Computed values

| crystal | space group | theory | cohesive energy with spin-orbit coupling [eV/atom] |
|---|---|---|---|
| Mg₃PtO₈B₂ | C2/m | DFT (r2SCAN) | 5.69 |
| OsScCa₂O₆ | P2₁/c | DFT (r2SCAN) | 6.09 |
| RhPtCuS₄ | Imma | DFT (r2SCAN) | 4.27 |
| HfY₂S₅ | Pnma | DFT (r2SCAN) | 5.77 |
| lithium platinate | C2/m | DFT (r2SCAN) | 4.31 |
| VPtO₄ | I4₁md | DFT (r2SCAN) | 5.19 |
| HfCaSi₂O₇ | C2 | DFT (r2SCAN) | 6.76 |
| cubic hafnium pyrophosphate | Pa3̄ | DFT (r2SCAN) | 6.13 |
| Sc3TaO7 | Cmcm | DFT (r2SCAN) | 7.13 |
| OsMg₂H₆ | Fm3̄m | DFT (r2SCAN) | 3.20 |
| ordered Hf₀.₅Zr₀.₅O₂ | I4₁/a | DFT (r2SCAN) | 7.56 |